Computed values

At the r2SCAN-L level, CaAl2As2 (R-3m) (+3.6% shear strain between [1-100] and [11-20]) shows a computed band gap of 0.36 eV. At the HSEsol level, HfTi2N3 (P21/m) shows a computed band gap of 0.00 eV. According to r2SCAN, CoPt₃Ni₂Si₃ (Imm2) (+1% strain applied along the [001] axis) has a computed band gap of 0.00 eV. According to LDA, Cs₃PbSb₃ (Cm) has a computed band gap of 0.00 eV. At the PBEsol level, TiV₃Mn₄ (Fmmm) shows a computed band gap of 0.00 eV. At the r2SCAN level, NbPdSi (Pnma) ((001) biaxial strain, ε = -1%) shows a computed band gap of 0.00 eV. At the rev-vdW-DF2 level, Ag₂TeCl₆ (R3̄) ((112̄0) biaxial strain, ε = +0.5%) shows a computed band gap of 2.30 eV. At the AM05 level, CClN (I4mm) (under 4 GPa pressure) shows a computed band gap of 4.66 eV. According to WC, RbNaMoF₆ (P312) has a computed band gap of 0.00 eV. According to HSE06, K₂CdGeO₄ (I4̄) has a computed band gap of 4.05 eV. At the HSE06 level, ScHfP₂ (P4/mmm) shows a computed band gap of 0.00 eV. According to HISS, LuAlC (Cmcm) has a computed band gap of 0.00 eV. According to r2SCAN, CsClF (I4/mmm) has a computed band gap of 3.60 eV. At the rVV10 level, In₃Al₅As₃Sb₅ (R3m) shows a computed band gap of 0.00 eV. According to PBEsol, Ni₃PdPt₄Sn₄ (Cm) has a computed band gap of 0.00 eV. According to HSE06, Cs₆OSe₂ (P3̄m1) (lattice fixed to that of Rb₆OSe₂) has a computed band gap of 3.32 eV. At the HSE12 level, C₆H₉N₃S₂ (P2₁) (+2.4% (001) biaxial strain, out-of-plane dimension fixed) shows a computed band gap of 3.30 eV. At the MS-B86bl level, Ag₂InSbSe₄ (I4̄m2) ((001) biaxial strain, ε = +1%) shows a computed band gap of 0.00 eV. According to LDA, YNiAu₄ (F4̄3m) (lattice fixed to that of YPdAu₄) has a computed band gap of 0.00 eV. According to HSE12s+SOC, La₆GeTe₃S₂ (C2/m) (+2.4% axial strain along [010] at fixed cross-section) has a computed band gap of 0.00 eV. At the HSE06 level, RuNi₅Si₆ (Pmm2) shows a computed band gap of 0.00 eV. According to vdW-DF-cx, SrAg₂SnS₃Se (P2₁) has a computed band gap of 0.20 eV. According to rev-vdW-DF2, Ag₂CoGeSe₄ (Pmn2₁) (AFM ↑↓↑↓) has a computed band gap of 0.00 eV. At the HSE06 level, MgScRhPt (F4̄3m) shows a computed band gap of 0.00 eV. At the sX-LDA level, In2GeS (Pmn21) (at 6 GPa) shows a computed band gap of 0.00 eV. At the HSE06 level, AuCu₂Mg (I4̄m2) shows a computed band gap of 0.00 eV. At the r2SCAN level, Hf₃TiCr₂Si₄ (Amm2) (+2% strain applied along the [100] axis) shows a computed band gap of 0.00 eV. According to HSE12, Cd2Ga2Sn3 (C2/c) (P-1 order with 75% unlike pairs) has a computed band gap of 0.00 eV. At the r2SCAN level, Pt₃Ni₃Mg₂ (Pmmm) shows a computed band gap of 0.00 eV. According to r2SCAN-L, Ti4MoSi3 (Cmmm) (at 2 GPa) has a computed band gap of 0.00 eV. According to PBEsol, La₆PAs₅ (C2/m) has a computed band gap of 0.00 eV. According to PBEsol, Ir₂HgGa (Fm3̄m) has a computed band gap of 0.00 eV.